DFT results

Calculations on NbFe3Ba4O12 in R-3m, #166 with r2SCAN+U yield a formation energy of -2.6 eV per atom.
Calculations on TcHfBa2O6 in P4/mmm, #123 with DFT (r2SCAN) yield a density of 7.75 g/cm³, an energy relative to competing phases of 8 meV/atom and a cohesion energy of 6.40 eV per atom.
With hybrid DFT (HSE06), we obtain for KIn4Cl5 in Immm a theoretical minimum direct band gap of 2.26 eV.
Calculations on BaRaBr4 in P4/mmm, #123 with r2SCAN+rVV10 yield a magnetization M of 0.0 μB per atom.
Calculations on Eu2PtPCl in R3m with DFT (r2SCAN) yield a largest atom-resolved magnetic moment of 6.85 μ_B, a saturation magnetization of 1.39 T, an absolute value of the spin polarization at E_F of 77 % and a magnetic energy difference ΔE = E_other − E_FM (lowest-energy other order) of 5 meV per magnetic atom.
With HSEsol, we obtain for AgK3S2 in P42/mcm, #132 a formation energy of -0.9 eV per atom.
Calculations on NiTcP in Pnma, #62 with DFT (r2SCAN) yield a cell volume per atom of 12 Å3/atom.
Calculations on ordered Hg0.5Cd0.5F2 in Pmc21, #26 with optB86b-vdW yield a cell volume per atom of 13 Å3/atom.
With DFT (r2SCAN), we obtain for Li2SiN2 in I-42d, #122 a formation energy of -1.1 eV per atom.
With r2SCAN+U, we obtain for VTiLi2O4 in P2/m, #10 a largest atom-resolved magnetic moment of 1.93 μ_B, a saturation magnetization of 0.00 T and a magnetic energy difference ΔE = E_other − E_FM (lowest-energy other order) of -57 meV per magnetic atom.
Calculations on Co2FeP2 in C2/m, #12 with DFT (PBE) yield a magnetization M of 0.0 μB per atom.
With PBEsol, harmonic, we obtain for NiAs-type TiAs (at: M) a PBEsol frequency of the lowest zone-center optical mode (imaginary given as negative) of 190 1/cm, an ω_max(Γ) (PBEsol, no NAC) of 285 1/cm, a lowest phonon frequency at cell-doubling q-points (PBEsol, negative if imaginary) of 79 1/cm, a GGA-PBEsol frequency of the leading phonon instability (negative, 0 if absent) of 0 1/cm, a maximum phonon frequency (PBEsol) of 302 1/cm and an average phonon frequency (PBEsol) of 202 1/cm.